Formula  System  Method  Remark  log10(R_Ru(0001)/R_SiOCH) for uptake at 150 °C
bare Ru(0001) versus methylated amorphous SiO2 (SiOCH model) with 2.8 Si-CH3 per nm² and 1.4 OH per nm²  initial uptake of tricarbonyl(trimethylenemethane)ruthenium after the inhibitor N,N-dimethylaniline (100 Pa; a full layer wherever it stays), precursor partial pressure 10 Pa  transition-state theory on rev-vdW-DF2//r²SCAN+rVV10 (no better than guessing on published processes)  this method missed its lab check on sticking probabilities; first steps on ideal surfaces, not a film's selectivity; one patch of a glass that a learned potential made; the slab may have a lower form; this approach missed its lab check on selectivity; uptake on Ru(0001) is rough; uptake on SiOCH may be too low  -5.5